Simulation summary

KCu2Se2 (space group I4/mmm) / DFT (PBEsol) / ρλ along the c-axis 95.87 10⁻¹⁶ Ω m²
LaAl2Ge2 (space group P-3m1) / DFT (PBEsol) / ρλ along the c-axis 57.17 10⁻¹⁶ Ω m²
Cu5Ni (space group P-6m2) / DFT (PBEsol) / ρλ along the c-axis 11.19 10⁻¹⁶ Ω m²
yttrium nickel borocarbide (space group I4/mmm) / DFT (PBEsol) / ρλ along the c-axis 13.01 10⁻¹⁶ Ω m²
hcp yttrium / DFT (PBE) / ρλ along the c-axis 6.337 10⁻¹⁶ Ω m²
CuNiSn (space group I4/mmm), lattice parameters set to CuAuSn values / DFT (PBE) / ρλ along the c-axis 9.535 10⁻¹⁶ Ω m²
HfTaNbN3 (space group I4mm), lattice parameters set to HfTaNbC3 values / DFT (PBEsol) / ρλ along the c-axis 17.29 10⁻¹⁶ Ω m²
NiMo2 (space group I4/mmm), lattice parameters set to TiMo2 values / DFT (PBEsol) / ρλ along the c-axis 9.047 10⁻¹⁶ Ω m²
hexagonal close-packed calcium, initially HCP / DFT (PBE) / ρλ along the c-axis 13.51 10⁻¹⁶ Ω m²
CuNi (space group P-6m2), lattice parameters set to PdNi values / DFT (PBEsol) / ρλ along the c-axis 13.61 10⁻¹⁶ Ω m²
Al2TaRu3 (space group P4/mmm) / DFT (PBE) / ρλ along the c-axis 13.80 10⁻¹⁶ Ω m²
W4Ag (space group I4/mmm) / DFT (PBE) / ρλ along the c-axis 10.42 10⁻¹⁶ Ω m²
ordered W0.8Mo0.2 (space group R-3m) / DFT (PBEsol) / ρλ along the c-axis 7.748 10⁻¹⁶ Ω m²
NbSe2 (space group P63/mmc), at 2 GPa / PBE+D3(BJ) / ρλ along the c-axis 31.14 10⁻¹⁶ Ω m²
AuPdSnBi (space group P3m1), lattice parameters set to AuCuSnBi values / DFT (PBEsol) / ρλ along the c-axis 13.58 10⁻¹⁶ Ω m²
Cu2AlSe2 (space group I4/mmm), lattice parameters set to Cu2TlSe2 values / DFT (PBEsol) / ρλ along the c-axis 24.90 10⁻¹⁶ Ω m²
α-titanium / DFT (PBEsol) / ρλ along the c-axis 9.816 10⁻¹⁶ Ω m²
MoPdGe (space group P4/nmm) / DFT (PBE) / ρλ along the c-axis 18.71 10⁻¹⁶ Ω m²
heazlewoodite (nickel subsulfide) / DFT (PBE) / ρλ along the c-axis 18.51 10⁻¹⁶ Ω m²
ordered Hf0.5Zr0.5C (space group P4/mmm) / DFT (PBE) / ρλ along the c-axis 28.65 10⁻¹⁶ Ω m²
LaNi2B2C (space group I4/mmm) / DFT (PBE) / ρλ along the c-axis 18.89 10⁻¹⁶ Ω m²
W3Mo2 (space group I4/mmm) / DFT (PBEsol) / ρλ along the c-axis 7.591 10⁻¹⁶ Ω m²
TiAl2 (space group P-3m1) / DFT (PBEsol) / ρλ along the c-axis 10.05 10⁻¹⁶ Ω m²
AgCuSn2 (space group P3m1), lattice parameters set to AgCuAl2 values / DFT (PBEsol) / ρλ along the c-axis 6.507 10⁻¹⁶ Ω m²